Computed values

Task: estimate the rev-vdW-DF2 result for Al(Me-amd)(C2H5) adsorbed on Al/Ni-terminated NiAl(110) (Me-amd: N,N'-dimethylacetamidinate).
Answer: nearest surface Ni distance from adsorbate Al 2.34 Å, shortest bond from adsorbate Al to surface Al 2.97 Å, nearest surface Al distance from adsorbate N 2.23 Å, longest Al-C bond length in the adsorbate 2.45 Å, longest C-C bond length in the adsorbate 1.53 Å and longest Al-N bond length in the adsorbate 2.03 Å